With transition-state theory on rev-vdW-DF2//r²SCAN+rVV10, we obtain for the reaction [C4H10O3P]* + Ru(tmm)(CO)3 → [C4H10O3P]Ru(tmm)(CO)2* + CO (Ru(tmm)(CO)3 = tricarbonyl(trimethylenemethane)ruthenium) at a full inhibitor layer of butylphosphonic acid (bound by BuPO3H2 + OH* → PC4H10O3* + H2O; 0.7 per nm²) on methylated amorphous SiO2 (a model of SiOCH), with 2.8 Si-CH3 and 1.4 OH per nm² (1.45 nm² cell, gas at 10 Pa) (remark: not checked against measurements; an unconfirmed saddle; one patch of a glass that a learned potential made; the slab may have a lower form; with estimated vibrations) a log10 of the net rate per site in s⁻¹, ignoring competing reactions (150 °C) of -17.0, a log10 of the net rate per site in s⁻¹, ignoring competing reactions (250 °C) of -13.9 and a log10 of the net rate per site in s⁻¹, ignoring competing reactions (350 °C) of -11.7.